Q: What does PET-MAD-S 1.6 (machine-learned potential) give for NbZrTa2Si2 in Fmm2?
A: The V/N is 17 Å^3/atom.

Q: What does HSE06 give for ordered ZrTiGe0.5Si0.5 in P4mm, no. 99 (-1% biaxial strain in the (001) plane)?
A: The V/N is 17 Å^3/atom.

Task: estimate the PBEsol+D3 result for Cd4ZnSTe4 in R3m.
Answer: V/N 31 Å^3/atom

Q: What does PBEsol give for Hg4MgSeTe4 in R3m?
A: The V/N is 33 Å^3/atom.